r2SCAN+rVV10 run on InCl3 on hydroxylated β-Ga2O3(010) (5.8 terminal and 5.8 bridging OH per nm²), undissociated, 0.73 molecules/nm² finished: minimum Cl-Ga distance between adsorbate Cl and surface Ga = 2.61 Å, minimum In-O distance between adsorbate In and surface O = 2.20 Å, O-H(surf)···Cl hydrogen bond length (shortest, H···Cl) = 2.35 Å, largest Δd(In-Cl) on adsorption = 0.250 Å
r2SCAN+rVV10 run on (CH3)3SiCl adsorbed on the clean GaAs(110) surface, undissociated, 0.74 molecules/nm² finished: minimum Cl-Ga distance between adsorbate Cl and surface Ga = 2.66 Å, largest Δd(Si-Cl) on adsorption = 0.053 Å
r2SCAN+rVV10 run on atomic Cl adsorbed on GaN(0001), with three F for every four top Ga atoms, adsorbate surface density 0.95 × 10¹⁸ m⁻² (remark: a self-trapped state could be lower; the gap nearly closes, so it's sensitive to the cell and method; the slab has an unscreened polarization field; a bond of the surface opens) finished: minimum Cl-Ga distance between adsorbate Cl and surface Ga = 2.45 Å